Calculated properties

Q: What does r2SCAN meta-GGA give for YNi3Pt2 intermetallic [P6/mmm]?
A: The saturation magnetization is 0.24 T and the Fermi-level spin polarization is -50 %.

Task: estimate the r2SCAN meta-GGA result for CoIrPt14 [Amm2].
Answer: saturation magnetization 0.33 T and Fermi-level spin polarization -8 %

Q: What does r2SCAN meta-GGA give for NaLi2(CO3)2 [P-1]?
A: The saturation magnetization is 0.096 T and the Fermi-level spin polarization is -100 %.

Task: estimate the r2SCAN meta-GGA result for NbNiRu intermetallic [Amm2].
Answer: saturation magnetization 0.045 T and Fermi-level spin polarization -3 %

Q: What does r2SCAN+U+rVV10 give for cesium chromium bromide (Cs3Cr2Br7) [I4/mmm]?
A: The saturation magnetization is 0.24 T and the Fermi-level spin polarization is 100 %.

Task: estimate the r2SCAN meta-GGA result for Rb3Sr(BO3)2 [P-3m1].
Answer: saturation magnetization 0.055 T and Fermi-level spin polarization -100 %

Task: estimate the r2SCAN meta-GGA result for lanthanum ruthenium antimonide (La4RuSb) [P21/m].
Answer: saturation magnetization 0.030 T and Fermi-level spin polarization 3 %

Q: What does r2SCAN meta-GGA give for EuPO4 [P21/c]?
A: The saturation magnetization is 0.98 T.

Q: What does r2SCAN+U give for K3NpO2F5 [I41/a]?
A: The saturation magnetization is 0.063 T.

Q: What does r2SCAN+rVV10 give for Ba8PdAu3 intermetallic [R-3m]?
A: The saturation magnetization is 0.025 T and the Fermi-level spin polarization is 6 %.

Task: estimate the r2SCAN meta-GGA result for manganese titanium silicide (Mn2TiSi) [P4/mmm].
Answer: saturation magnetization 0.73 T and Fermi-level spin polarization -46 %

Q: What does r2SCAN meta-GGA give for Sr5InAl2 intermetallic [I4/mcm]?
A: The saturation magnetization is 0.016 T and the Fermi-level spin polarization is 40 %.

Q: What does r2SCAN meta-GGA give for Sr2ZnRuO6 [I4/m]?
A: The saturation magnetization is 0.19 T and the Fermi-level spin polarization is 100 %.

Task: estimate the r2SCAN+U result for thallium lead cerium chloride (TlPbCeCl6) [P-31c].
Answer: saturation magnetization 0.037 T

Q: What does r2SCAN meta-GGA give for Ba4Zn2Ga [R-3m]?
A: The saturation magnetization is 0.026 T and the Fermi-level spin polarization is 28 %.

Q: What does r2SCAN+rVV10 give for C30H28CuN8O6S2 [P-1]?
A: The saturation magnetization is 0.015 T.

Q: What does r2SCAN meta-GGA give for Eu4Ir intermetallic [I41/amd]?
A: The saturation magnetization is 1.97 T and the Fermi-level spin polarization is 46 %.

Task: estimate the r2SCAN meta-GGA result for Ce6PuMg2 intermetallic [C2/m].
Answer: saturation magnetization 0.18 T and Fermi-level spin polarization 33 %

Q: What does r2SCAN meta-GGA give for K3HgF7 [Cm]?
A: The saturation magnetization is 0.12 T.

Task: estimate the r2SCAN meta-GGA result for manganese cobalt germanide (MnCo4Ge6) [I-42m].
Answer: saturation magnetization 0.37 T and Fermi-level spin polarization 0.0 %

Q: What does r2SCAN+rVV10 give for scandium chloride (ScCl) [R-3m]?
A: The saturation magnetization is 0.22 T and the Fermi-level spin polarization is -75 %.

Q: What does r2SCAN+U give for sodium iron fluoride (Na6FeF8) [Immm]?
A: The saturation magnetization is 0.24 T.

Task: estimate the r2SCAN meta-GGA result for Zr2CuAl3 intermetallic [P63/mmc].
Answer: saturation magnetization 0.16 T and Fermi-level spin polarization -16 %

Task: estimate the r2SCAN meta-GGA result for MgCr4Se8 [F-43m].
Answer: saturation magnetization 0.41 T and Fermi-level spin polarization 64 %